Computed values

Calculations on Ru(CO)3 adsorbed on Ru(10-15) with rev-vdW-DF2 (remark: this method missed its lab check) yield an energy of formation from Ru(s), CH4(g), H2O(g) and H2(g) of 2.78 eV.